Computed values

Q: What does PBEsol give for substitutional Ti on Al sites at the Σ5 (210)[001] STGB in L1₂ Al₃Sc (0.89 at/nm² of solute) (remark: the functionals differ on the solute's moment)?
A: The m_Ti, magnetic moment of the Ti solute is 0.39 μ_B.